crystal; case; theory; remark; principal ¹⁷O hyperfine value (smallest in size) [MHz]; principal ¹⁷O hyperfine value (middle in size) [MHz]; principal ¹⁷O hyperfine value (largest in size) [MHz]; core-polarization part of the isotropic ¹⁷O hyperfine coupling [MHz]
baddeleyite (ZrO2); Hf–Y defect pair (HfZr–YZr), charge +1, spin 1, about C1 symmetry, nucleus: O with 2 Zr at 2.12 to 2.14 Å, 1 O at 2.26 Å and 1 Y at 2.26 Å, 2.65 Å from the atom with the most spin; HSE06; -; 4.56; 5.65; -109; 32.6
ferroelectric orthorhombic HfO2; Si–Si defect pair (SiHf–SiHf), charge -1, spin 1/2, about C1 symmetry, nucleus: O with 1 Si at 1.65 Å and 2 Hf at 2.19 to 2.21 Å, 1.65 Å from the atom with the most spin; HSE06; "this charge is never the stable one; the electron may be partly the host's own"; -58.7; -59.9; -95.3; 8.50